DFT results

At the r²SCAN level, ErVO4 [I41/amd] (at 300 K) shows a cubic forces at classical thermal displacements percent of harmonic of 14, a four phonon percent of heat carrying phonons scattering of 6 and a tunnelling percent of conductivity of 5.
According to r2SCAN+rVV10, trigonal SrMg2Sb2 [P-3m1] (temperature: 600 K) has a cubic forces at classical thermal displacements percent of harmonic of 28, a four phonon percent of heat carrying phonons scattering of 19 and a tunnelling percent of conductivity of 3.
According to r²SCAN, Na2Ba2UO2S4 [P-1] has a mean phonon frequency (Na) of 148 cm-1, a mean phonon frequency (Ba) of 90 cm-1, a mean phonon frequency (U) of 140 cm-1, a mean phonon frequency (O) of 389 cm-1 and a mean phonon frequency (S) of 194 cm-1.
At the r2SCAN+U level, monoclinic manganese(III) phosphate [C2/c] (temperature: 300 K) shows a lattice thermal conductivity of 9.1 W/(m K), an isotopically pure lattice thermal conductivity of 9.1 W/(m K), a lattice thermal conductivity in 100 nm grains of 6.1 W/(m K), a lattice thermal diffusivity of 3.8 mm²/s, an isochoric heat capacity of 2.43 MJ/(m³ K) and a heat capacity weighted anharmonic linewidth percent of frequency of 1.6.
According to r²SCAN, Ca5TaN5 [Pbcm] (remark: without LO-TO splitting) has a top optical phonon of 829 cm⁻¹.
At the r2SCAN+U level, tetragonal MgV2O4 [I4_1/a] (temperature: 600 K) shows a cubic forces at classical thermal displacements percent of harmonic of 23, a four phonon percent of heat carrying phonons scattering of 7 and a tunnelling percent of conductivity of 4.
According to r²SCAN, LaTa3O9 [Pnma] has a rms displacement at 298 K (O, a) of 0.079 Å, a rms displacement at 298 K (O, b) of 0.086 Å and a rms displacement at 298 K (O, c) of 0.077 Å.
At the r²SCAN level, orthorhombic strontium digermanide [Pnma] shows an electronic permittivity of 13.2, an ionic permittivity of 7.38, a refractive index of 3.64, a birefringence of 0.106, a reflectance below the gap of 0.323 and an electronic polarisability of 15.6 Å³ per formula unit.
According to r2SCAN+rVV10 and r2SCAN, orthorhombic HgBeTe2 [Pmc2_1] has a strongest Raman line of 134 cm-1, a strongest Raman line percent of area of 39, a strongest Raman line efficiency of 6200 ×10⁻⁹ per cm per sr, a total Raman efficiency of 16000 ×10⁻⁹ per cm per sr and a mean electronic permittivity of 9.27.
At the r²SCAN level, Be4Te3Se [P-4m2] (at 600 K) shows a lattice thermal conductivity of 18 W/(m K), an isotopically pure lattice thermal conductivity of 21 W/(m K), a lattice thermal conductivity in 100 nm grains of 10 W/(m K), a lattice thermal diffusivity of 9.7 mm²/s, an isochoric heat capacity of 1.85 MJ/(m³ K) and a heat capacity weighted anharmonic linewidth percent of frequency of 1.1.
At the r2SCAN+rVV10 level, BaMg2P2 [P-3m1] (at 600 K) shows a frequency below which heat is carried (50%) of 57 cm-1 and a frequency below which heat is carried (90%) of 200 cm-1.
At the r²SCAN level, D019 Mn3Ga (temperature: 600 K) shows a frequency below which heat is carried (50%) of 129 cm-1 and a frequency below which heat is carried (90%) of 190 cm-1.